Computed values

Within PBE0, Cs2LaF5 [Pnma] is found to have a calculated Eg^dir of 9.21 eV, a ρ_calc of 4.65 g/cm³ and a formation energy ΔEcp relative to the most competing phases of -15 meV/atom.